Calculated properties

Si(110), with one H on each top Si atom, reaction Si-H* + SiH3Cl → Si-SiH3* + HCl, 1.25 nm² cell | r²SCAN+rVV10 (remark: not checked against measurements) | energy change of reaction from isolated reactants to adsorbed products 0.57 eV | reaction energy including product desorption, relative to the separated reactants 0.72 eV | desorption energy of the gaseous by-product 0.15 eV
peroxide-type STH defect (q = +2) in a-InGaZnO$_4$ (low density, 4.75 g cm⁻³), within a few Å of a VBM O site, initial bond lengths: O–Zn 1.92 and 1.94 Å, O–In 2.12 Å | HISS (remark: a learned potential made the glass; not checked against measurements, and a related check on crystals missed; one site in one model; includes a lasting rearrangement of the glass) | transition level (+2/0) below E$_c$ 2.11 eV | transition level (+2/0) above E$_v$ 1.29 eV
clean monoclinic HfO$_2$($\bar{1}$11), ordered monolayer of the amine C12H27N (R-NH2 → RNH2*, R = dodecyl) | BEEF-vdW on rev-vdW-DF2 geometries (remark: this kind of calculation missed its lab check) | most favorable packing density by energy per molecule (2.29 or 4.58) 2.29 molecules/nm²
gas-phase ion-pair formation e⁻ + Zr(MeCp)2Me → Zr(MeCp)2⁺ + CH3⁻ + e⁻ | ωB97M-V//ωB97X-D3(BJ) (remark: not checked against measurements) | thermochemical threshold E$_{th}$(0 K) 7.98 eV
amorphous indium-gallium oxide (1:1 In:Ga), O atom (bonded to 2 In and 1 Ga; 3.02 Å from the defect) at an O vacancy holding one H (charge -1; as H on metal; the missing O was bonded to 2 In and 1 Ga; nearest metals Ga at 1.7 Å, In at 2.3 Å, In at 2.4 Å, Ga at 3.1 Å and In at 3.2 Å) | LAK on r²SCAN geometries (remark: such values missed their lab check; a learned potential made the glass; metals trap two of the electrons, and in HSE06 such forms are almost never as stable as charge +1) | ¹⁷O quadrupolar coupling constant C_Q 5.35 MHz
in-plane Cl diffusion in the Σ5 (310)/[001] symmetric tilt GB of BCC Mo | RPBE (remark: the same calculation in r2SCAN missed its lab check) | diffusion barrier of the Cl interstitial or interstitialcy along [001] 0.87 eV | diffusion barrier of the Cl interstitial or interstitialcy along [1$\bar{3}$0] 0.87 eV
amorphous SiO$_2$ bearing 4.1 fluorine atoms per square nanometer, Al atom (in C2H6Al; bonded to 2 C, and to O and F of the surface) of reacted AlMe3 (split into C2H6Al (on F and O) and CH3 (on Si)), coverage 0.69 × 10¹⁴ cm⁻² | r²SCAN+rVV10 (remark: one small patch, and a learned potential made the glass; the surface is metastable, as it has a lower form; other products may be lower) | d_Al-C 1.94 Å | d(Al–O_surf) 1.73 Å | d(Al–F_surf) 2.09 Å | vertical distance above the highest heavy atom of the adsorbate-free surface 0.5 Å
CH$_3$C(O)NCH$_2$* + O* → CH$_3$C(O)NCH* + OH* on Ru(0001) | optB88-vdW//rev-vdW-DF2 (remark: the same calculation in rev-vdW-DF2 missed its lab check) | reaction barrier referenced to the separately adsorbed reactants 1.74 eV
Si-terminated C49-TiSi$_2$(021) slab (cell edges a < c < b) with adsorbed SiHCl$_3$ | detailed balance with unit sticking on rev-vdW-DF2 (remark: this method missed its lab check on binding energies) | desorption rate constant at 200 °C, log10(k/s⁻¹) 12.9 | desorption rate constant at 300 °C, log10(k/s⁻¹) 13.3 | desorption rate constant at 400 °C, log10(k/s⁻¹) 13.6
gaseous YBr3⁺, doublet, cation of: yttrium tribromide | ωB97X-D3(BJ) | ZPE correction 0.063 eV
calcium- and titanium-codoped wurtzite AlN, with 16.7% and 16.7% of cation sites occupied, respectively, (0001) layer biaxially strained by -1%, one quasi-random Al$_{32}$Ca$_8$Ti$_8$N$_{48}$ structure, one polar domain | LDA (remark: not checked against measurements) | e33 1.53 C/m² | e31 -0.69 C/m² | e15 -0.39 C/m² | effective piezoelectric stress coefficient e$_{31}$,f of a clamped film -1.45 C/m²
hydroxyl-covered hexagonal La$_2$O$_3$(0001) bearing 10.0 OH groups per square nanometer, Zr atom (in C9H17N2Zr; bonded to 2 N and 5 C, and to 2 O of the surface) of the adsorbed product of the step O-H* + ZrCp(NMe2)3 → O-Zr(C5H5)(NMe2)2* + HNMe2, coverage 0.83 × 10¹⁴ cm⁻² | r²SCAN on r²SCAN+rVV10 geometries (remark: one of several forms of this termination; the surface is metastable, as it has a lower form; the product may have lower forms; a little less sure, as it converged slowly) | Bader atomic charge q(Zr) in the core-hole final state, hole charge counted 2.34 e | core-hole-induced increase in the adsorbate's Bader electron count (overestimates CT) 0.37